Computed values

r2SCAN run on Au3Ga2Al [Pmmn] finished: enthalpy of formation = -0.24 eV/atom
mBEEF run on ScNbSi [I4/mmm] finished: near-Fermi-level density of states (DOS, window half-width ≈ 0.2 eV) = 1.005 states/eV per atom
r2SCAN+rVV10 run on Pt₅S₄Se₆ [P3m1], neutral interstitial Li atom, 60-atom cell, μi = μi(pure element) finished: defect formation energy = -1.14 eV
PBEsol run on VRuCoGa [P4mm], (110)-oriented surface, 4.2 Å thick film finished: specific surface energy = 2.03 J m-2
r2SCAN run on TiSnS₄ [Imma] finished: enthalpy of formation = -0.94 eV/atom
r2SCAN+rVV10+SOC run on NaTlO2 [P63/mmc] finished: calculated largest eigenvalue gap in the neighborhood of the Fermi level = 0.941 eV, calculated E_gap (HOMO-LUMO) = 0.941 eV
HSE06 run on In₂SbBi [I-42d], neutral vacant In site, 32-atom cell, μi = μi(pure element) (remark: doubtful: it includes the strain energy of another functional's geometry) finished: defect formation energy = 2.64 eV
PBEsol run on Sc₂IrNi₃ [R-3m], neutral vacant Sc site, cell size N_atoms = 24 finished: near-Fermi-level density of states (DOS, window half-width ≈ 0.4 eV) = 0.881 states/eV per atom
PBEsol run on Ir₃Co, (100)-oriented film, ca. 8 Å thick, outermost cobalt exchanged for iron finished: average nearest-neighbor distance ⟨dNN⟩ = 2.577 Å, thickness excluding van der Waals radii = 5.569 Å, shortest interatomic distance between a substituted site and the remainder of the film = 2.595 Å
r2SCAN+SOC run on Ru₉Zn₇Sb₈ [Fm-3m] finished: near-Fermi-level density of states (DOS, window half-width ≈ 0.4 eV) = 0.609 states/eV per atom
MACE-MPA-0+D3(BJ) (machine-learned potential) run on Cs₄Bi₂O₅ [Cm] finished: Γ-point frequency of the computational cell's topmost phonon branch = 596.4 cm^-1
HSE06 run on MoRu2Si [P4/mmm], neutral Mo-on-Si antisite, 32-atom cell, from the pure elements (remark: doubtful: it includes the strain energy of another functional's geometry) finished: defect formation energy = 2.14 eV
r2SCAN run on GeO2 [I4/m], V substituting for Ge, 8.33% V finished: net spin magnetization integrated over the cell = 1 μ_B, maximum local spin moment = 0.841 μ_B
HISS run on Sc₃CuAl₂ [P4/mmm], (101)-oriented surface, 15.3 Å thick film finished: calculated bandgap energy = 0.00 eV
SG4 run on Ca₂Zr₃O₈ [C2/m] (remark: doubtful) finished: hole eff. mass (directional harmonic avg.) = 2.043 m_0
LDA run on ZnIn2SnO6 [R3], neutral Sn interstitial, 40-atom cell finished: calculated largest eigenvalue gap in the neighborhood of the Fermi level = 0.430 eV, calculated E_gap (HOMO-LUMO) = 0.353 eV
vdW-DF2 run on BaPt₃Cu₂ [P6/mmm] finished: near-Fermi-level density of states (DOS, window half-width ≈ 0.4 eV) = 0.494 states/eV per atom
r2SCAN+D3(BJ)-ATM run on Al2O3 [C2/c], (010) surface, 5.7 Å film finished: ionisation energy = 7.27 eV
r2SCAN run on Ir₃Ni₅Si₈ [Cm], neutral vacant Ir site (6-fold site), cell size N_atoms = 32 finished: average outward displacement of the defect's nearest neighbors = -0.116 Å, maximum host-atom displacement Δr_max = 0.209 Å
revTPSS run on In₃Ga₃Se₈ [R-3m] finished: near-Fermi-level density of states (DOS, window half-width ≈ 0.4 eV) = 0.270 states/eV per atom
PBEsol run on BaMg₆Sn₂ [P4/mmm], Al replacing Mg (14-fold site), site fraction 1/24 (remark: doubtful) finished: substitutional energy = 0.21 eV
HSE06 run on PtSSe, I substituting for Se in a sheet, 1 in 12 (remark: doubtful: a missing or small moment may come from starting with too little spin, or none) finished: calculated largest eigenvalue gap in the neighborhood of the Fermi level = 1.973 eV, calculated E_gap (HOMO-LUMO) = 0.000 eV
HSE06 run on Ag₂SiTe₃ [Cmc2₁], (010)-oriented surface, 3.8 Å thick film finished: electron affinity χ = 3.61 eV
SCAN+rVV10 run on Sc₆As₅Se [C2/m], neutral native Sc interstitial, 36-atom cell, μi = μi(pure element) (remark: doubtful: it includes the strain energy of another functional's geometry) finished: defect formation energy = 4.31 eV
LDA run on Pd₂Al, (001)-oriented film, film thickness ~15 Å (remark: doubtful) finished: near-Fermi-level density of states (DOS, window half-width ≈ 0.2 eV) = 0.367 states/eV per atom
SOGGA11 run on Sc₃NbPd₁₂ [P4/mmm], neutral vacant Sc site (site 1 of 2), 32-atom cell, μi = μi(pure element) (remark: doubtful: it includes the strain energy of another functional's geometry) finished: defect formation energy = 4.71 eV
MACE-MPA-0+D3(BJ) (machine-learned potential) run on In7GaTe2Se6 [Pm], neutral In vacancy (site 2 of 7), 32-atom cell, from the pure elements finished: defect formation energy = 1.92 eV
HSE06 run on SrFe2In3 [Cmcm], Ru substituting for Fe, 1 in 8 (remark: not the ground state) finished: substitutional energy = -0.41 eV
PET-OMat-S (machine-learned potential) run on FeIn₂S₄ [I-42m] finished: wavenumber of the lowest-lying optical phonon at the Brillouin zone centre (negative if imaginary) = 73.15 cm^-1
r2SCAN+rVV10 run on In7FeP8 [P-4m2], far pair (remark: doubtful: the cells may be in different spin or electronic states, so their differences needn't come from the stated change) finished: defect–defect interaction energy (negative if attractive) = 0.052 eV
HSE06 run on Ta₄CuTe₄Se₄ [F-43m], neutral vacant Se site, cell size N_atoms = 52 finished: near-Fermi-level density of states (DOS, window half-width ≈ 0.4 eV) = 0.508 states/eV per atom
PBEsol run on Y₂Ni₂Cu₃ [C2/m], (100)-oriented surface, 4.4 Å thick film finished: near-Fermi-level density of states (DOS, window half-width ≈ 0.2 eV) = 0.453 states/eV per atom